Computed values

- reaction C7F8⁺(g) → C6F5(g) + CF3⁺(g), parent molecule: octafluorotoluene: ωB97M-V//ωB97X-D3(BJ) (remark: not checked against measurements) 0 K dissociation energy 3.90 eV
- the gas-phase dissociation AlCl2(OPh)⁻ → AlCl2⁻ + OPh: ωB97M-V//ωB97X-D3(BJ) (remark: not checked against measurements) 0 K dissociation energy 2.86 eV
- gas-phase reaction SiHClBrI⁻ → SiHClBr + I⁻: ωB97M-V//ωB97X-D3(BJ) (remark: not checked against measurements) 0 K dissociation energy 1.23 eV
- the gas-phase dissociation Sn(dmamp)⁺ → Sn + dmamp⁺ (rearranged), dmamp: 1-dimethylamino-2-methyl-2-propoxo: ωB97M-V//ωB97X-D3(BJ) (remark: not checked against measurements; an atom's spin-orbit lowering may be too small) 0 K dissociation energy 3.05 eV